DFT results

HSE predicts that a (11-20)-oriented surface of rhombohedral HgIn4As4Se [R3m] (8.6 Å film) (remark: doubtful: it includes the strain energy of another functional's geometry) has a surface energy of 0.4 J/m2.